[HSE06 ΔSCF on r2SCAN+rVV10 geometries] amorphous HfO2 with 6.7 OH per nm², surface Hf atom (bonded to 6 O, and to F of the adsorbate; 3.3 Å below the adsorbate-free surface's top heavy atom; one of 2 alike) beside intact adsorbed TaF5, coverage 0.84 per nm² (remark: its lab check passed, but had no case like this; one small patch, and a learned potential made the glass; less sure for a transition metal in a compound): core-level Hf 4f7/2 binding-energy shift (relative to the substrate's own line) = 0.28 eV